crystal  symmetry  system  method  result
AuIn3Sr4N4  I4mm  under biaxial strain of +0.75% in the (001) plane  r2SCAN meta-GGA  density of states within about 0.4 eV of the Fermi level 0.344 states/eV per atom; energy relative to the unstrained cell 0.737 meV/atom; mean in-plane stress, positive in tension 0.923 GPa
Mo2WPt6Cu3  Cmmm  +2% biaxial strain in the (001) plane, other dimensions held  HSE06 hybrid DFT  density of states within about 0.4 eV of the Fermi level 0.403 states/eV per atom
NbPt3S8  P-3m1  +3.6% biaxial strain in the (0001) plane  r2SCAN+rVV10  density of states within about 0.4 eV of the Fermi level 0.238 states/eV per atom
cubic ReO$_3$  -  -  rSCAN  density of states within about 0.4 eV of the Fermi level 0.219 states/eV per atom